According to HSE06, Au on Si's site near the interface of SiO2 on Si0.75Ge0.25(001) strained to Si (at a depth of 3.6 Å in the Si₀.₇₅Ge₀.₂₅ from interface 1) (remark: one site in one model; one charge is only metastable) has a Fermi level position above the Si₀.₇₅Ge₀.₂₅ VBM where the stable charge state changes between +1 and 0 of -0.13 eV and a Fermi level position above the Si₀.₇₅Ge₀.₂₅ VBM where the stable charge state changes between -1 and -2 of 1.28 eV.
At the HSE06 level, a Ge vacancy near the interface of pseudomorphic Si on Si0.75Ge0.25(001) (interface 1, 2.1 Å into Si₀.₇₅Ge₀.₂₅, 4×Si coordination) (remark: one site in one model; a nearby site is lower; a lower state of another sort isn't counted; this method missed its lab check) shows a Fermi level position above the Si₀.₇₅Ge₀.₂₅ VBM where the stable charge state changes between +1 and 0 of 0.03 eV, an E_c − E(+1/0), Si₀.₇₅Ge₀.₂₅ of 0.98 eV, a thermodynamic transition level ε(+1/0) relative to the Si valence band maximum of 0.19 eV, a thermodynamic transition level (+1/0), energy below the conduction band minimum of Si of 0.79 eV, a Fermi level position above the Si₀.₇₅Ge₀.₂₅ VBM where the stable charge state changes between 0 and -1 of 0.47 eV and an E_c − E(0/-1), Si₀.₇₅Ge₀.₂₅ of 0.54 eV.